According to rev-vdW-DF2, La4Sc4SeS (C2/m) (with the lattice vectors of La4Al4SeS) has a density of states within about 0.2 eV of the Fermi level of 1.446 states/eV per atom.
At the DFT (PBEsol) level, SrCa2LiN (P4/mmm) (with the lattice vectors of SrCa2AgN) shows a resistivity from phonons at 300 K (in the basal plane) of 24.09 μΩ cm, a resistivity from phonons at 300 K (along c) of 22.57 μΩ cm, an electron-phonon coupling constant λ of 0.213 and an electrons' mean free path at 300 K of 7.866 nm.
According to DFT (PBEsol), K2CaCdSb2 (P-4m2) (uniaxial strain ∥ [100]: -1.2%) has an energy relative to the unstrained cell of 0.655 meV/atom and a uniaxial stress, positive in tension of -0.522 GPa.
According to DFT (PBEsol), AuCuGa (P3m1) (remark: without LO-TO splitting) has a highest zone-center phonon of 192 cm⁻¹.
At the HSE06 hybrid DFT level, LuTeCl (P4/nmm) shows a computed band gap of 1.35 eV.
According to AM05, NbRuFe4 (F-43m) has a computed band gap of 0.00 eV.
At the BEEF-vdW level, BaAg3Si (R3m) shows a formation energy of -0.16 eV per atom.
According to rev-vdW-DF2, WFe3 (Pm-3m) has a density of states within about 0.2 eV of the Fermi level of 1.094 states/eV per atom, a mean Fermi velocity of 3.038 10⁵ m/s, a spin polarisation near the Fermi level of -44.92 % and a largest spin moment on one atom of 0.657 μB.
At the MACE-MPA-0 (machine-learned potential) level, ZrHfNb2N4 (P3m1) shows a lowest optical phonon at the zone centre (negative if imaginary) of 108.2 cm⁻¹.
According to r2SCAN+D3(BJ), Zr3SSe3Te2 (P3m1) has a lowest optical phonon at the zone centre (negative if imaginary) of 20.57 cm⁻¹.
According to HSE06+D3(BJ), ThOHCl (R-3m) has a computed band gap of 5.19 eV.
At the BEEF-vdW level, InGaAl2N4 (C2/m) shows a volume of 10.0 Å³ per atom.
According to DFT (PBEsol), Ba2Ta2O7 (Imma) has a volume of 14.6 Å³ per atom.
According to r2SCAN meta-GGA, Sc4Au3Al (R-3m) (at 3 GPa) has a volume of 18.9 Å³ per atom.
According to rMS-RPBEl, W5TaN6 (P3m1) has a density of states within about 0.4 eV of the Fermi level of 0.664 states/eV per atom.
At the r2SCAN+D3(BJ) level, LaBiO4 (I4_1/a) shows a lowest optical phonon at the zone centre (negative if imaginary) of 58.37 cm⁻¹, a mean electronic relative permittivity of 5.033 and a long-wavelength refractive index (mean over directions) of 2.243.
At the SCAN+rVV10 level, MgZn3SSe3 (P3m1) shows a volume of 22.4 Å³ per atom.
At the HSE03+SOC level, CaScRh2 (P4/mmm) (with the lattice vectors of CaYRh2) shows a computed band gap of 0.00 eV.
According to r2SCAN meta-GGA, Na2ZnSiTe4 (I-4) has a lowest optical phonon at the zone centre (negative if imaginary) of 34.69 cm⁻¹, a mean electronic relative permittivity of 5.859, a long-wavelength refractive index (mean over directions) of 2.421 and a birefringence (extraordinary less ordinary index) of 0.000.
According to r2SCAN0, CsIrS2 (R3m) has a computed band gap of 3.35 eV.
According to AM05, WFe2Ni (P4/mmm) (pressure: 7.5 GPa) has a magnetic moment of 0.43 μB per atom.
According to HSE06 hybrid DFT, YHfN2 (R-3m) has a lowest optical phonon at the zone centre (negative if imaginary) of 142.4 cm⁻¹.
According to HSE06 hybrid DFT, In3AlBi4 (R3m) has a density of states within about 0.2 eV of the Fermi level of 0.037 states/eV per atom.
At the r2SCAN meta-GGA level, Ga4PN2Sb (P-4m2) shows a volume of 17.1 Å³ per atom.
At the DFT (PBEsol) level, CsInW2O8 (P-3m1) ((10-10) biaxial strain, ε_∥ = -3%, ε_⊥ = 0) (remark: without LO-TO splitting) shows a highest zone-center phonon of 1019 cm⁻¹.
At the SevenNet-0+D3(BJ) (machine-learned potential) level, CdHg3Se4 (Cm) shows a volume of 29.4 Å³ per atom.
At the DFT (PBEsol) level, ZrNbGe2Sb2 (P4mm) shows a bulk modulus of 122 GPa.
According to HISS, Li4CuSi (P4/mmm) (with the lattice vectors of Au4CuSi) has a computed band gap of 0.00 eV.
At the optB88-vdW level, CaZrIr2 (P4/mmm) shows a formation energy of -0.70 eV per atom.
According to r2SCAN meta-GGA, RhNiP (F-43m) has a bulk modulus of 221 GPa.
According to PET-OMAD-S (machine-learned potential), fluorite-type PtSn2 (Fm-3m) (+2.4% biaxial strain in the (110) plane, other dimensions held) (remark: without LO-TO splitting) has a highest zone-center phonon of 131 cm⁻¹.
At the DFT-LDA level, YZnSbS (R-3m) shows a volume of 23.1 Å³ per atom.